SiO2 on the (0001) and (000-1) surfaces of 4H-SiC, C atom (bonded to 3 Si at 1.79 to 1.80 Å; 2.4 Å from the defect's centre; 1.0 Å into the 4H-SiC from the interface at the Si face (0001) of 4H-SiC) at a Si vacancy with added 2 H (charge -1; spin moment 1 μB; 3.4 Å into the 4H-SiC from the interface at the Si face (0001) of 4H-SiC) in a stack
functional: HSE06 ΔSCF
remark: atoms' shifts narrowly missed their lab check; one small model of the interface; the mean of any spin-split line
shift in the carbon 1s core-electron binding energy from its mean inside the pristine 4H-SiC: -1.94 eV

4H-SiC, substitutional calcium on the silicon site (Ca_Si), 4H polytype, charge -2, on the Si site with 4 C at 1.88 to 1.89 Å, atom: C with 3 Si at 1.79 to 1.80 Å and 1 Ca at 2.24 Å, 2.2 Å from the defect
functional: PBEsol ΔSCF on r²SCAN geometries
remark: such values missed their lab check
C 1s XPS chemical shift vs. the equivalent site in the defect-free crystal: -2.14 eV
C 1s core-level shift with respect to the site-averaged pristine bulk value: -2.17 eV

bare W(110), C atom (bonded to 3 H and C; 4.2 Å above the adsorbate-free surface's top heavy atom) of intact adsorbed ZnEt2, coverage 0.88 per nm²
functional: PBEsol ΔSCF on r²SCAN+rVV10 geometries
remark: not checked against measurements; at best metastable, as a reacted form is lower; a charge-transfer final state, so the main line may lie higher
C 1s CLS (reference: C bonded to 3 H and C in gas-phase Et2Zn, work function φ of the adsorbate-free surface added): -1.17 eV

clean (111) surface of copper, C atom (in C8H13Pt; bonded to 3 H and Pt; one of 2 alike) of the adsorbed product of the step Pt(MeCp)Me3 → Pt(MeCp)Me2* + Me*, θ = 1.14 nm⁻²
functional: PBEsol ΔSCF on r²SCAN+rVV10 geometries
remark: not checked against measurements; the product may have lower forms
C 1s binding energy plus the adsorbate-free surface's work function, minus the 1s binding energy of C bonded to 3 H and Pt in gas-phase Pt(MeCp)Me3: -0.56 eV

pristine monoclinic HfO2(001), C atom (bonded to O and 2 C, and to O of the surface) of intact adsorbed hexafluoroacetylacetone (enol), θ = 0.95 nm⁻²
functional: PBEsol ΔSCF on r²SCAN+rVV10 geometries
remark: not checked against measurements; the surface is metastable, as it has a lower form; at best metastable, as a reacted form is lower; a bond of the surface opens
ΔE_B(C 1s) vs. C bonded to O and 2 C in Hhfac(g) (heavy-neighbor distances 1.31, 1.36 and 1.52 Å): 0.06 eV

SiO2 (amorphous, dried, strained and exposed Si, free OH: 1.4/nm²), C atom (bonded to 3 H and C; one of 4 alike) of intact adsorbed Si(OEt)4, θ = 0.69 nm⁻²
functional: HSE06 ΔSCF on r²SCAN+rVV10 geometries
remark: not checked against measurements; one small patch, and a learned potential made the glass; the surface is metastable, as it has a lower form; at best metastable, as a reacted form is lower
C 1s binding energy shift vs. C bonded to 3 H and C in gas-phase TEOS: 0.57 eV

fluorinated wurtzite ZnO(10-10), with 11.9 F per nm², C atom (bonded to 3 H and C) of intact adsorbed EtSH, coverage 0.75 per nm²
functional: PBEsol ΔSCF on r²SCAN+rVV10 geometries
remark: not checked against measurements; the surface is metastable, as it has a lower form; a bond of the surface opens
ΔE_B(C 1s) relative to C bonded to 3 H and C in C2H5SH(g): 0.39 eV

bare a-Al2O3, C atom (bonded to H, 2 C and Ru; one of 10 alike) of intact adsorbed RuCp2, θ = 0.90 nm⁻²
functional: HSE06 ΔSCF on r²SCAN+rVV10 geometries
remark: not checked against measurements; one small patch, and a learned potential made the glass; a bond of the surface opens
core-level C 1s binding-energy shift (relative to C bonded to H, 2 C and Ru in gaseous RuCp2): 1.81 eV

pristine monoclinic ZrO2(-111), C atom (in C4H9S; bonded to 2 H and 2 C; 2.5 Å above the adsorbate-free surface's top heavy atom) of reacted BuSH (split into C4H9S (on Zr) and H (on O)), θ = 0.75 nm⁻²
functional: HSE06 ΔSCF on r²SCAN+rVV10 geometries
remark: not checked against measurements; other products may be lower
core-level C 1s binding-energy shift (relative to C bonded to 2 H and 2 C in gaseous BuSH, 1.52 and 1.53 Å from its heavy neighbours): -0.79 eV

pristine AlN(10-10), C atom (in C5H16NSi2; bonded to 3 H and Si; one of 5 alike) of reacted SiMe3(NHSiMe3) (split into C5H16NSi2 (on Al and N) and CH3 (on Al)), θ = 0.59 nm⁻²
functional: r²SCAN ΔSCF on r²SCAN+rVV10 geometries
remark: not checked against measurements; other products may be lower
core-level C 1s binding-energy shift (relative to C bonded to 3 H and Si in gaseous SiMe3(NHSiMe3)): -0.46 eV
initial-state part of the C 1s shift (relative to C bonded to 3 H and Si in gaseous SiMe3(NHSiMe3)): 0.69 eV
final-state (screening) part of the C 1s shift (relative to C bonded to 3 H and Si in gaseous SiMe3(NHSiMe3)): -1.15 eV